Simulation summary

Within scalar-relativistic r2SCAN, an isolated Rb⁰–Pb⁰ atom pair (lowest electronic state identified) is found to have an ε_HOMO(R = 2.4 Å) of -2.94 eV, an ε_HOMO(R = 2.6 Å) of -3.09 eV and an ε_HOMO(R = 2.8 Å) of -3.22 eV. Within B2GP-PLYP-D3(BJ)//ωB97X-D3(BJ), the gas-phase dissociation CuCp(OH) → CuCp + OH (remark: not checked against measurements; the double hybrid and the other functionals disagree) is found to have a BDE(0 K) of 2.16 eV. Ti in place of one Nb atom 3.3 Å below the Si-terminated NbSi2(10-12) surface was studied in r2SCAN+rVV10 on rescaled rev-vdW-DF2 geometries (remark: the same calculation in rev-vdW-DF2 missed its lab check on pure metals), where its substitutional formation energy E_form (Ti supplied by solid titanium, Nb removed to solid niobium) equals -0.01 eV and its energy of the impurity at this site relative to the same kind of site 4.1 Å deep (negative means more stable here) equals -0.12 eV. Within PBEsol ΔSCF on r2SCAN+rVV10 geometries, a Cl atom (bonded to Ta, and to 2 Mo of the surface; one of 2 alike) of intact adsorbed TaCl5 on Mo(110), with half a layer of O in threefold hollows (2×1) (coverage 0.89 per nm²) (remark: its lab check passed, but had no case like this; at best metastable, as a reacted form is lower) is found to have a BE(Cl 2p3/2) relative to the Fermi edge with single-line experimental calibration of 198.94 eV. An ordered monolayer of the thiol C12H26S (R-SH → RS* + H*, R = dodecyl, H* on a surface anion) on (001) face of bare monoclinic HfO2 was studied in BEEF-vdW on rev-vdW-DF2 geometries (remark: not checked against measurements; a small difference, which magnifies errors; at one density or more, includes a rearrangement of the surface), where its grafting energy per additional molecule between grafting densities of 2.53 and 3.79 nm⁻² (negative = favourable) equals -1.3 eV. a 4-atom Ti cluster on bare TiN(111), ending in Ti (lowest form found, unreacted with the surface) was studied in RPBE (remark: the same calculation in r2SCAN+rVV10 missed its lab check; the slab's magnetism may be an artefact), where its energy per atom relative to the bulk metal equals 0.29 eV, its cohesive energy per atom of the adsorbed cluster, including its bonding to the surface, vs. free atoms (positive = bound) equals 4.53 eV and its fragmentation energy, N → 2 + 2 atoms, both fragments adsorbed equals 1.10 eV. Within ωB97M-V//r2SCAN+rVV10 with a CCSD(T) cluster correction, the reaction N-SiCl3* + NH3 → N-SiCl2(NH2)* + HCl (co-reactant's ligand exchange; following N-H* + SiCl4 → N-SiCl3* + HCl; the grafted Si is bonded to one NH of the surface) on β-Si3N4(0001) terminated with 6.0 NH2 and 6.0 NH groups per nm² (1.50 nm² slab cell) (remark: not checked against measurements) is found to have an adsorption energy prior to reaction, negative for binding of -0.32 eV, a reaction energy ΔE, separated reactants → separated products of 0.25 eV, a pre-desorption reaction energy, from separated reactants to adsorbed products of -0.71 eV and an energy needed to release the adsorbed product into the gas phase of 0.96 eV. Within rev-vdW-DF2, the reaction Ru(CH2CHCHCH)(PhEt)* → Ru(PhEt)* + CH2CHCHCH* on Ru(0001) (PhEt: ethylbenzene) is found to have a r(Ru···C) of the scissile bond in the transition structure of 2.63 angstrom, a TS imaginary mode frequency with a frozen slab (absolute value) of 98 cm⁻¹, a q_Bader(ads) at the TS of -0.31 e and a ΔE_ZPE‡ for the forward reaction of -0.02 eV. Within LAK on r2SCAN geometries, a Zn atom (bonded to 4 O; 2.60 Å from the defect) at interstitial H (charge +1; as a hydroxyl; nearest metals Ga at 2.4 Å, Zn at 2.6 Å, Ga at 2.6 Å, Ga at 3.1 Å and Zn at 3.1 Å) in glassy InGaZnO4 (remark: such values missed their lab check; a learned potential made the glass) is found to have a ⁶⁷Zn quadrupole coupling C_Q (eQV_zz/h) of 23.4 MHz. LuPt (space group Pnma) (r2SCAN structure, axes b < c < a) was studied in LAK + Boltzmann transport with a constant mean free path (remark: the same calculation in r2SCAN missed its lab check; a component's sign depends on the scattering that is assumed), where its low-field Hall coefficient R0 for H ∥ a at T = 295 K equals -0.935 ×10⁻¹⁰ m³/C, its ordinary RH at 295 K (H ∥ b, low-field limit, negative if electron-like) equals -0.088 ×10⁻¹⁰ m³/C, its ordinary Hall resistivity per unit field ρH/B at 295 K for weak B along c (negative for electron-like conduction) equals 1.24 ×10⁻¹⁰ m³/C and its low-field ordinary Hall constant at 295 K, averaged over field directions (positive if hole-like) equals 0.072 ×10⁻¹⁰ m³/C. Within GGA-PBEsol, vacancy-compensated Ba-doped Pca2₁ ZrO2, Ba on 6.25% of cation sites and vacancies on 3.12% of O sites ((111)-oriented film, ε = 0% (biaxial), one Zr30Ba2O62 special quasirandom structure, monodomain, x1 along the long cell axis, x3 along P referenced to fluorite) (remark: not checked against measurements) is found to have a 33 component of the piezoelectric stress tensor e of -1.70 C/m², a 31 component of the piezoelectric stress tensor e of -1.50 C/m², a 32 component of the piezoelectric stress tensor e of -2.25 C/m², a 15 component of the piezoelectric stress tensor e of -0.35 C/m² and a 24 component of the piezoelectric stress tensor e of 0.55 C/m². Within r2SCAN+rVV10, interstitial O at the coincidence interface of Al-terminated θ-CuAl2(001) with two sheets of graphene (interfacial area of 1.08 nm² per solute, 3:20 surface-cell matching, rotated 15°, strains of 3.5% and -0.4% applied to the graphene) (remark: not checked against measurements; an idealized interface, with no sites tried inside the graphene) is found to have a lowest segregation energy relative to an interstitial site in bulk CuAl2 (negative = favored) of -0.52 eV. WGe2 (space group Pnma) (r2SCAN structure, axes b < a < c) was studied in LAK, where its ballistic conductance per unit area across the (001) plane equals 0.0865 ×10¹⁵ S/m², its ballistic conductance per unit area across the (100) plane equals 0.0797 ×10¹⁵ S/m², its ballistic conductance per unit area across the (010) plane equals 0.105 ×10¹⁵ S/m², its ballistic conductance per unit area across the (110) plane equals 0.101 ×10¹⁵ S/m², its ballistic conductance per unit area across the (101) plane equals 0.0878 ×10¹⁵ S/m² and its ballistic conductance per unit area across the (011) plane equals 0.104 ×10¹⁵ S/m². Within HISS, Cl on O's site in amorphous In-Zn oxide (In:Zn = 1:5) (at an O site originally bonded to Zn at 1.98 Å, Zn at 2.01 Å, In at 2.16 Å, In at 2.23 Å) (remark: a learned potential made the glass; not checked against measurements; one site in one model) is found to have a reaction energy Er for occupying the vacant O site from ½Cl2 (charge state going from 0 to +1, electron chemical potential at the CBM, negative if downhill) of -2.51 eV and a reaction energy Er for occupying the vacant O site from ½Cl2 (charge state going from +2 to +1, electron chemical potential at the CBM, negative if downhill) of -3.22 eV. Within HSE, H on O's site in Pb2ZrTiO6 (space group R3m) (on the 9b site with 1 Ti + 1 Zr neighbours at a mean 2.05 Å) (remark: the carriers may be the host's own; a charge may not be stable; the host's gap is unsure; this method missed its lab check) is found to have a charge-state transition level (0/-1) referenced to the VBM of 3.80 eV and a charge-state transition level (0/-1) under the CBM of 0.13 eV. Within r2SCAN ΔSCF on HSE06 geometries, the mean line of the regular Si atoms inside the amorphous SiO2 on the channel's lower face in a stack of film of Hf0.5Zr0.5O2 on SiO2-covered Si(001) (remark: one small model of the interface; includes this model's interface dipole) is found to have a binding-energy separation between the Si 2p core level and the VBM of Si (calibrated with one measured line) of 103.29 eV. Within LC-ωPBE-D3(BJ)/SMD//B3LYP-D4 with no outer waters and a literature proton hydration energy, the reaction [Al(NO3)(H2O)5]²⁺ ⇌ [Al(NO3)(OH)(H2O)4]⁺ + H⁺ in aqueous solution (ligand, in any protonation state: nitrate) (remark: the same calculation in ωB97M-V/SMD missed its lab check; the method's mean absolute error on like measurements is 4.1 log units) is found to have a pK_a at 25 °C of 0.3. Within r²SCAN, W self-diffusion along the Σ17 (530)[001] symmetric tilt grain boundary in bcc W (remark: this method missed its lab check) is found to have a tungsten vacancy formation energy of 1.49 eV and an E^f_SIA (W) of 1.76 eV. Within ωB97M-V//r2SCAN+rVV10, the reaction Si-H* + SiH2Cl2 → Si-Cl* + SiH3Cl on (2×1)-reconstructed Si0.5Ge0.5(100) with each dimer atom capped by one H (lateral cell area: 1.22 nm²) (remark: not checked against measurements; one random arrangement of the alloy) is found to have a ΔE_rxn (separated reactants → adsorbed products) of -0.31 eV, an overall reaction energy, separated reactants to separated products of 0.00 eV and an energy cost of desorbing the volatile by-product of 0.31 eV. Within CCSD(T)//PBE0-D3(BJ), the gas-phase reaction Al(CH2CHCH2)(N(CH3)2)2 → Al(N(CH3)2)2 + CH2CHCH2 (remark: not checked against measurements; the program warned about an electronic state) is found to have an enthalpy of reaction at 298 K of 285.3 kJ/mol. amorphous SnO2 was studied in TASK (remark: a learned potential made the glass; not checked against measurements), where its mean effective mass of electrons equals 0.275 mₑ. An O atom (bonded to 4 In at 2.13 to 2.35 Å) in a-InGaZnO (In:Ga:Zn = 3:1:1) (pristine structure from quench run 3) was studied in LAK on r2SCAN geometries (remark: such values missed their lab check; a learned potential made the glass), where its ¹⁷O quadrupolar coupling constant C_Q equals -0.94 MHz. Within r2SCAN+rVV10, the band of the C-C stretch of CH bonded to two C and Hf (mixed with the bend of CH bonded to two C and Hf; the 2nd highest in wavenumber of 3 such; 6 modes per cell) at the reacting site after the step O-H* + Hf(MeCp)2Me(OMe) → O-Hf(MeCp)2(OMe)* + CH4 on α-cristobalite SiO2(101) with 4.9 single silanols per nm² (1.6 nm² cell) (remark: such values missed their lab check in r2SCAN+rVV10; the product may have lower forms) is found to have an intensity-weighted centroid of the harmonic frequencies of 1413 cm⁻¹ and an ω_harm (D in place of H) of 1362 cm⁻¹. Within a collision-limit estimate on ωB97M-V//PBE0-D3(BJ) with Lindemann falloff, the gas-phase reaction Ru3(CO)12 → Ru3(CO)11 + CO (remark: not checked against measurements) is found to have an upper bound on the rate constant as log10(k/s⁻¹), 300 °C, 100 Pa N2 of 1.8.